Simulation summary

| compound | case | method | remark | isotropic elastic dipole in charge state -1 with the Fermi level at the VBM (positive for lattice expansion) [eV] |
|---|---|---|---|---|
| indium(III) phosphide (InP) | Cl interstitial, in the lowest-energy configuration along its migration path | GGA-PBEsol | the same calculation in r2SCAN missed its lab check | 9.8 |